DFT results

| formula | space group | functional | remark | result |
|---|---|---|---|---|
| AuHf4S8 | F-43m | r2SCAN | - | interband ε2 (3 eV) 7.6; interband ε2 (5 eV) 3.9 |
| GeYZn | P6_3/mmc | r2SCAN | metallic, and in good metals electrons carry most of the heat | bulk over shear modulus 1.37; longitudinal sound speed 5.26 km/s; transverse sound speed 3.20 km/s; mean sound speed 3.53 km/s; Debye temperature 386 K; minimum lattice thermal conductivity 0.87 W/(m K) |